Calculated properties

crystal  symmetry  system  method  remark  result
indium gallium oxide (amorphous, 1 In per 2 Ga)  -  Ga atom (bonded to 5 O; 2.98 Å from the defect) at interstitial H (charge +1; as a hydroxyl; nearest metals Ga at 2.3 Å, Ga at 2.5 Å, Ga at 2.6 Å, In at 2.8 Å and In at 2.9 Å)  r²SCAN  not checked against measurements; a learned potential made the glass; without the cell's charged background, about 0.2 eV higher per unit of positive charge; with the core hole its sign may differ  initial-state contribution to the Ga 1s binding energy shift from the average over Ga atoms in the defect-free film 0.01 eV; initial-state Ga 1s core-level binding energy shift relative to the same atom in the defect-free structure 0.10 eV
amorphous In-Ga-Zn oxide (In:Ga:Zn = 3:1:1)  -  Zn atom (neighbours O at 1.93, 1.96 and 2.03 Å; H at 1.75 Å; nearest metal Ga at 2.89 Å; 1.75 Å from the defect) at an O vacancy with one H 2.2 Å away (charge 0; as H on metal; the missing O was bonded to 2 In and 1 Ga; the metals nearest to the vacant site are In at 1.7 Å, Ga at 1.9 Å, In at 2.9 Å, Zn at 3.2 Å and In at 3.4 Å)  r²SCAN  a learned potential made the glass; it may ionize in a larger cell; this form is never the stable one in HSE06  N_s↑ − N_s↓ in the atom's PAW sphere 0.012 electrons; on-site p spin magnetisation within the PAW radius 0.020 electrons; atomic d spin population ρ_d within the PAW radius 0.011 electrons
gas-phase reaction MoO2(acac)2 + SiH3NHSiH3 → MoO2(N(SiH3)2)(acac) + Hacac  -  second reactant: a molecular model of an imide bridge; surface modeled: silicon nitride; Hacac: acetylacetone (enol), acac: acetylacetonate  transition-state theory with Eckart tunneling on ωB97M-V//ωB97X-D3(BJ) (ωB97X-V for some structures)  not checked against measurements  decadic logarithm of the fraction of reactive collisions in the infinite-pressure limit at 100 °C -9.5; decadic logarithm of the fraction of reactive collisions in the infinite-pressure limit at 200 °C -8.9; decadic logarithm of the fraction of reactive collisions in the infinite-pressure limit at 300 °C -8.4; decadic logarithm of the fraction of reactive collisions in the infinite-pressure limit at 400 °C -8.1
gaseous SbH2(NiPr2)  -  name: (diisopropylamido)dihydridoantimony  binary-encounter-Bethe (BEB) theory on Hartree-Fock orbitals with an ωB97M-V threshold  not checked against measurements  electron-impact ionization rate constant (Maxwellian EEDF, T_e = 2 eV) 8.6e-16 m³/s; electron-impact ionization rate constant (Maxwellian EEDF, T_e = 3 eV) 5.7e-15 m³/s; electron-impact ionization rate constant (Maxwellian EEDF, T_e = 5 eV) 3.3e-14 m³/s; electron-impact ionization rate constant (Maxwellian EEDF, T_e = 10 eV) 1.7e-13 m³/s
low-density non-crystalline InGaZnO4 (mass density 4.75 g/cm³)  -  O atom (neighbours Zn at 1.92 Å (which has 4 O), In at 2.12 Å (4 O), In at 2.31 Å (4 O), In at 2.32 Å (6 O); 3.49 Å from the defect) at an O vacancy holding one H (charge 0; as H on metal; the missing O was bonded to 3 In; nearest metals In at 2.3 Å, In at 2.3 Å, In at 3.0 Å, Zn at 3.2 Å and Ga at 3.2 Å)  HSE06 on r2SCAN geometries  not checked against measurements; a learned potential made the glass; this form is never the stable one in HSE06  ¹⁷O Fermi contact term -114 MHz; principal value of A(¹⁷O) with the smallest magnitude -96.0 MHz; principal value of A(¹⁷O) with the second-largest magnitude -97.0 MHz; ¹⁷O HFC tensor principal value of greatest magnitude -148 MHz
organosilicate glass (SiCOH) with CH2 as a quarter of its bridges (modelled as Si32C16O48H32)  -  reaction Si-O + CH3OH → Si-OCH3 + H-O of one molecule with one Si-O bond, at one 1.62 Å bond picked as typical, with the attacked Si bonded to 3 O and 1 C, and the leaving O to 2 Si at an angle of 133° to the bond  transition-state theory on r2SCAN+rVV10  not checked against measurements; the glass is a bond-switching model; the highest of 2 saddles; no tunnelling or back reaction  decadic logarithm of the kinetic prefactor in s⁻¹ with the zero-point vibrational term at 900 °C 11.2
4H-SiC  P63mc  As on Si's site next to vanadium (V, which isn't a vacancy) on Si's site, on the hexagonal site of Si and the quasi-cubic site of Si, net spin 1 μB at charge +1 and 2 μB at charge 0  HISS  such barriers missed their lab check, and real ones can be far lower  classical electron trapping barrier from configuration-coordinate potential energy curves, defect charge +1 before capture 1.90 eV; Marcus barrier height for electron trapping at the defect with charge +1 1.71 eV; E_b (Marcus), hole capture, q = 0 0.73 eV
tantalum diboride  P6/mmm  Ta-site Cr  r²SCAN  -  partial charge on chromium from Bader analysis 1.08 e; magnetic moment on the Cr atom 2.74 μ_B; defect relaxation volume -2.0 Å3; minimum Cr-B distance 2.40 Å; minimum Cr-Ta distance 3.09 Å
monoclinic gallium(III) oxide  -  vacancy–Zr complex (V_{Ga}–Zr_{Ga}), on the Ga site with 4 O neighbours at a mean 1.84 Å and the Ga site with 4 O neighbours at a mean 1.84 Å, net spin 2 μB at charge 0 and 1 μB at charge -1  HISS  it has rearranged away from the named sites; one charge is never the lowest (negative U); such barriers missed their lab check, and real ones can be far lower  Marcus barrier height for electron trapping at the defect with charge 0 0.32 eV
O interstitial in an amorphous In-Zn mixed oxide (In:Zn = 1:2 by moles of metal)  -  at a site where it rests at charge 0 as a peroxide ion, with O bonded to In at 2.18 Å, In at 2.23 Å, In at 2.32 Å, and O bonded to Zn at 2.02 Å, Zn at 2.05 Å, Zn at 2.27 Å  HSE  a learned potential made the glass; not checked against measurements, and a related check on crystals missed; a single hole may be bound too weakly; one site in one model; a lower form exists; includes a lasting rearrangement of the glass; a lower form of another sort isn't counted  trap depth E_c − E_t (-/2-) 1.09 eV; trap level E_t − E_v (-/2-) 0.84 eV
monoclinic (P21/c) Hf0.5Zr0.5O2 with Sc on 12.5% of the cation sites and W on 6.25% of the cation sites  -  stress-free, one quasi-random Hf13Zr13Sc4W2O64 cell  DFT-LDA  -  ε_r^S (static, mean) 19.4; ε_min^S (static, smallest principal value) 15.7; middle eigenvalue of the static dielectric tensor at fixed strain 20.2; largest principal static dielectric constant at fixed strain 22.3
rutile SnO2  P42/mnm  Cr on Sn's site, charge 0, spin 1, about D2h symmetry, nucleus: Sn with 6 O at 2.05 to 2.08 Å, 3.16 Å from the atom with the most spin, mean of 2 alike  PBEsol on HSE06 geometries  the isotropic part lacks core polarization  ¹¹⁹Sn isotropic hyperfine parameter -317 MHz; anisotropic ¹¹⁹Sn hyperfine coupling constant b (A∥ = a + 2b) -4.55 MHz
diamond-cubic Ge  Fd-3m  C on Ge's site next to interstitial H, at the measured lattice, charge 0, spin 1/2, about C3v symmetry, nucleus: Ge with 4 Ge at 2.43 to 2.45 Å, 3.78 Å from the atom with the most spin, mean of 3 alike  r2SCAN on HSE06 geometries  -  atomic spin population (Voronoi partitioning) 0.033 electrons
silicon  -  Ge–Au complex (Ge_{Si}–Au_{Si}), net spin 2 μB at charge +1 and 3 μB at charge 0  r²SCAN  the spin is unsure; such barriers missed their lab check, and real ones can be far lower  Marcus barrier height for electron trapping at the defect with charge +1 1.89 eV; E_b (Marcus), hole capture, q = 0 0.02 eV
PbZrO3  Pbam  Cd on Zr's site  r²SCAN  this charge state isn't settled  shortest Cd–O separation, defect charge 0 2.20 Å; off-centre displacement of the Cd atom at charge 0 0.17 Å; shortest Cd–O separation, defect charge -2 2.19 Å; off-centre displacement of the Cd atom at charge -2 0.12 Å
C diffusion along the Σ5 (310)[001] symmetric tilt grain boundary in fcc Ir  -  -  r²SCAN  this method missed its lab check  interstitial C migration energy along [001] 0.75 eV; interstitial C migration energy along [1-30] 1.03 eV